First-principles data

[hybrid DFT (HSE06)] keithconnite (Pd₂₀Te₇), Cd_Pd (site 3 of 4), 1 out of 20: substitution energy = 0.29 eV
[vdW-DF3-opt2] (010) ZrTiSiGe surface [No. 6], t_film = 12.9 Å: computed VBM–CBM gap = 0.00 eV
[DD-r2SCANH] HCrO₂ [No. 9]: computed widest band gap in the vicinity of the Fermi level = 4.476 eV, computed gap between the highest occupied and lowest unoccupied levels = 4.476 eV, max. atomic spin moment ms = 2.870 μB; vs measured: HCrO2 (phase not stated): optical gap = 3.0 eV (n-type inner layer of passive film on Cr, pH 8.5 buffer, photocurrent spectroscopy)
[HSEsol] Ag6InAl [R-3], (11-20) surface, 7.6 Å film: computed VBM–CBM gap = 0.00 eV
[DFT (r2SCAN)] (100) BaPdP surface [No. 109], t_film = 4.4 Å: surface energy γ = 0.75 J/m2
[hybrid DFT (HSE06)] (001) SiSn surface [No. 95], slab thickness 5.9 Å, H-passivated: computed Eg^dir = 2.487 eV
[r2SCAN+D3(BJ)] Pd8CdGa3 [P1]: electronic DOS in a window of about ±0.4 eV centered on the Fermi energy = 0.290 states/eV per atom, ΔE_mix vs. C2/m Pd₂Cd and C2/m Pd₂Ga = 1.029 meV/atom
[DFT (LDA)] fcc neptunium dihydride, Zr_Np, 1 out of 8 (remark: not the ground state): substitution energy = -2.28 eV
[DFT (LDA)] (110) MgSc₂Co surface [No. 123], t_film = 8.8 Å: computed VBM–CBM gap = 0.00 eV
[DFT (r2SCAN)] Sn2HgS3 [I4/mmm], (110) surface, 11.5 Å film: surface energy γ = 0.00 J/m2
[DFT (r2SCAN)] (112̄0) Ag₃Cu₂Al₃ surface [No. 156], t_film = 5.7 Å: surface energy γ = 1.00 J/m2
[DFT (PBEsol)] BaZnGa [No. 194], Zn_Ga⁰, pure-element reservoirs, 24-atom supercell: E_f = 0.48 eV
[hybrid DFT (HSE06)] rock-salt indium(III) arsenide (remark: doubtful): electronic DOS in a window of about ±0.4 eV centered on the Fermi energy = 0.483 states/eV per atom
[DFT (r2SCAN)] Ag2SeS3 [Cc]: volume per atom = 22.4 Å3/atom
[DFT (PBEsol)] (100) TaPtNiCu surface [No. 119], t_film = 7.5 Å: electronic DOS in a window of about ±0.2 eV centered on the Fermi energy = 0.713 states/eV per atom
[DFT (PBEsol)] LaScZn₂ [No. 123]: heat of formation = -0.30 eV/atom
[hybrid DFT (HSE06)] Zr₂TiGeO₈ [No. 12], Vac_O⁰ (next to 1 Ge and 2 Zr), pure-element reservoirs, 36-atom supercell: E_f = 4.34 eV
[DFT (r2SCAN)] RuCo2Cu2Al5 [Amm2]: B0 = 159 GPa
[DFT (PBEsol)] In₅Ga₂Sn₄ [No. 12], Vac_Sn⁰ (8-fold site), pure-element reservoirs, 33-atom supercell: E_f = 0.38 eV
[DFT (r2SCAN)] BaSr₂O [No. 227], K_Sr, 1 out of 16 (remark: doubtful: the cells may be in different spin or electronic states, so their differences needn't come from the stated change): substitution energy = 0.43 eV
[DFT (r2SCAN)] (100) Ir₃Cu₄Al₃ surface [No. 10], t_film = 16.9 Å: mean NN distance = 2.487 Å, geometric slab thickness excluding atomic radii = 15.12 Å, closest atom–atom distance = 2.420 Å
[HSE12s] Ti₆GaSn₂ [No. 157], Ga_Sn⁰, 27-atom supercell: electronic DOS in a window of about ±0.4 eV centered on the Fermi energy = 0.682 states/eV per atom
[DFT (r2SCAN)] RhPtNi₂Ge₂ [No. 99]: electronic DOS in a window of about ±0.4 eV centered on the Fermi energy = 0.470 states/eV per atom
[hybrid DFT (HSE06)] (101̄0) CaCu₂Si surface [No. 194], t_film = 3.5 Å (remark: doubtful): electronic DOS in a window of about ±0.2 eV centered on the Fermi energy = 0.263 states/eV per atom
[DFT (r2SCAN)] MnFeIr₄Ga₈ [No. 12]: electronic DOS in a window of about ±0.4 eV centered on the Fermi energy = 0.319 states/eV per atom, spin polarization P close to the Fermi level = -31.10 %, arithmetic mean of the Voigt and Reuss shear moduli = 50.70 GPa, Young's modulus E in the Hill approximation = 138.2 GPa, frequency of the highest optical mode at Γ in the computed cell = 265.1 cm⁻¹, max. atomic spin moment ms = 3.721 μB
[DFT (PBEsol)] VPd₂Ag [No. 123]: electronic DOS in a window of about ±0.4 eV centered on the Fermi energy = 0.855 states/eV per atom
[r2SCAN+D3(BJ)+SOC] (112̄0) KBiSTe surface [No. 160], t_film = 8.6 Å (remark: doubtful: it includes the strain energy of another functional's geometry): surface energy γ = 0.37 J/m2
[r2SCAN+rVV10] double perovskite Ca₂FeSbO₆, Co_Fe, 1 out of 4 (remark: not the ground state; doubtful: it includes the strain energy of another functional's geometry): substitution energy = 1.58 eV
[DFT (r2SCAN)] ZrNiCuAl [No. 187], Ti_Zr (8-fold site), 1 out of 8: electronic DOS in a window of about ±0.4 eV centered on the Fermi energy = 0.530 states/eV per atom
[DFT (PBEsol)] Mg₅In [No. 155]: volume per atom = 22.4 Å3/atom
[MS-PBEl] 2H-BaNiO3 [P63/mmc], Ge substituting for O, 1 in 18 (remark: doubtful: it includes the strain energy of another functional's geometry): substitution energy = 2.88 eV
[DFT (r2SCAN)] RaI4 [P-1], (100) surface, 17.4 Å film: IP = 5.86 eV